{"compound": "Zr3HfO8", "space_group": "Amm2", "system": "pressure: 15 GPa", "method": "WC", "hole mass (harmonic mean over directions) [m_e]": 1.074}
{"compound": "GaInBi2O6", "space_group": "P-6m2", "system": "pressure: 6 GPa", "method": "mBJ", "hole mass (harmonic mean over directions) [m_e]": 1.516}
{"compound": "Sn3SiO8", "space_group": "Immm", "system": "+2.25% biaxial strain in the (001) plane, other dimensions held", "method": "GGA-PBE", "remark": "doubtful: the gap is so narrow that the bands may be inverted", "hole mass (harmonic mean over directions) [m_e]": 1.558}
{"compound": "Al4Sb3Bi", "space_group": "Cm", "method": "GGA-PBEsol", "hole mass (harmonic mean over directions) [m_e]": 0.154}
{"compound": "Na4SiCS6", "space_group": "C2", "method": "GGA-PBEsol", "remark": "doubtful", "hole mass (harmonic mean over directions) [m_e]": 1.576}
{"compound": "SiGe", "space_group": "P3m1", "method": "rSCAN", "hole mass (harmonic mean over directions) [m_e]": 0.167}
{"compound": "ZnMgSi2N4", "space_group": "Pc", "method": "vdW-DF2", "hole mass (harmonic mean over directions) [m_e]": 1.206}
{"compound": "Zn3Mg4O7", "space_group": "Cm", "system": "-3% [001] uniaxial strain", "method": "DFT-LDA", "hole mass (harmonic mean over directions) [m_e]": 1.320}
{"compound": "TiSnPb2O6", "space_group": "Fm-3m", "system": "pressure: 6 GPa", "method": "DFT-LDA", "hole mass (harmonic mean over directions) [m_e]": 0.470}
{"compound": "Zn5MgO6", "space_group": "P3m1", "system": "+1.5% [1-100] uniaxial strain", "method": "GGA-PBEsol", "hole mass (harmonic mean over directions) [m_e]": 0.567, "energy relative to the unstrained cell [meV/atom]": 0.949, "uniaxial stress, positive in tension [GPa]": 1.794}
{"compound": "baddeleyite TiO2", "method": "WC", "remark": "doubtful", "hole mass (harmonic mean over directions) [m_e]": 1.523, "experimental value": "TiO2 (anatase, I41/amd): hole mass 0.8 m_e (298 K)"}
{"compound": "NbTaAg2O6", "space_group": "R3", "system": "(0001) biaxial strain, ε = +2.4%", "method": "GGA-PBE", "remark": "doubtful", "hole mass (harmonic mean over directions) [m_e]": 2.353}
{"compound": "InGaScAlO6", "space_group": "Cm", "system": "+1.5% biaxial strain in the (001) plane", "method": "GGA-PBE", "remark": "doubtful", "hole mass (harmonic mean over directions) [m_e]": 2.391}
{"compound": "HfZrN2O", "space_group": "Cm", "system": "+4.5% biaxial strain in the (010) plane", "method": "GGA-PBEsol", "hole mass (harmonic mean over directions) [m_e]": 1.131, "energy relative to the unstrained cell [meV/atom]": 62.39, "mean in-plane stress, positive in tension [GPa]": 18.08}
{"compound": "KBiSn2O6", "space_group": "Fm-3m", "method": "GGA-PBE", "remark": "doubtful", "hole mass (harmonic mean over directions) [m_e]": 1.364}
{"compound": "WMo3Se8", "space_group": "Imm2", "system": "+0.8% biaxial strain in the (010) plane", "method": "PBE+D3(BJ)", "hole mass (harmonic mean over directions) [m_e]": 0.851, "energy relative to the unstrained cell [meV/atom]": 1.608, "mean in-plane stress, positive in tension [GPa]": 1.735}
{"compound": "rock-salt AgCl", "space_group": "Fm-3m", "system": "-1.5% [110] uniaxial strain", "method": "rSCAN", "remark": "doubtful", "hole mass (harmonic mean over directions) [m_e]": 0.682}
{"compound": "TiMgO3", "space_group": "Cm", "method": "r2SCAN+rVV10", "hole mass (harmonic mean over directions) [m_e]": 1.644}
{"compound": "β-Si3N4", "system": "pressure: 10 GPa", "method": "rSCAN", "hole mass (harmonic mean over directions) [m_e]": 0.997}
{"compound": "ZnSnTe2", "system": "isolated sheet, in-plane ε_xx = ε_yy = +3%", "method": "GGA-PBEsol", "hole mass (harmonic mean over directions) [m_e]": 0.696, "energy relative to the unstrained cell [meV/atom]": 12.57, "mean in-plane stress, positive in tension [N/m]": 1.731}
{"compound": "Ag2BrI", "space_group": "C2/m", "method": "GGA-PBE", "hole mass (harmonic mean over directions) [m_e]": 0.543}
{"compound": "SnTiSr2O6", "space_group": "I4/m", "method": "DFT-LDA", "remark": "doubtful", "hole mass (harmonic mean over directions) [m_e]": 1.780}
{"compound": "La2ScBiO6", "space_group": "Fm-3m", "method": "GGA-PBE", "hole mass (harmonic mean over directions) [m_e]": 0.602}
{"compound": "B2AlN3", "space_group": "Imm2", "method": "GGA-PBEsol", "remark": "doubtful", "hole mass (harmonic mean over directions) [m_e]": 0.759}